Calculated properties

1. missing O atom near the interface of amorphous SiO2 with amorphous InGaZnO4, atomistic model 2, 1.7 angstroms inside the SiO2 (amorphous) from interface 1: TASK (remark: one site in one model; shallow levels aren't counted; includes a wider rearrangement of the stack) thermodynamically stable charge state with EF at the valence band maximum of amorphous InGaZnO4 2 e, stable charge state at the CBM of amorphous InGaZnO4 0.00 e
2. interstitial O near the interface of amorphous Al2O3 on amorphous InGaZnO4, 2.3 Å into the amorphous Al2O3 from interface 1, bonded to 1 Al + 1 In + 1 O at charge +1, bonded to 2 Al + 1 In at charge -2: TASK (remark: one site in one model; shallow levels aren't counted; includes a wider rearrangement of the stack; the defect moves or rebonds away from this site) thermodynamically stable charge state with EF at the valence band maximum of amorphous InGaZnO4 1 e, stable charge state at the CBM of amorphous InGaZnO4 -2 e